Calculated properties

When CH2CCHCCH adsorbed on the Al-terminated NiAl(100) surface is calculated with r2SCAN+rVV10//rev-vdW-DF2 (remark: the same calculation in rev-vdW-DF2 missed its lab check on binding energies), the adsorption free energy in the harmonic approximation at 200 °C and 10 Pa is -3.31 eV, the adsorption free energy in the harmonic approximation at 300 °C and 10 Pa is -2.99 eV and the adsorption free energy in the harmonic approximation at 400 °C and 10 Pa is -2.66 eV. When the Si-terminated HfSi(210) slab with SiCl2I2 adsorbed (bulk axes b < c < a) is calculated with RPBE//rev-vdW-DF2 (remark: the same calculation in rev-vdW-DF2 missed its lab check on binding energies; a pose with a barely broken bond is lower; some starts fell apart, so it may be short-lived), the adsorption free energy in the harmonic approximation at 200 °C and 10 Pa is 0.46 eV, the adsorption free energy in the harmonic approximation at 300 °C and 10 Pa is 0.72 eV and the adsorption free energy in the harmonic approximation at 400 °C and 10 Pa is 0.98 eV.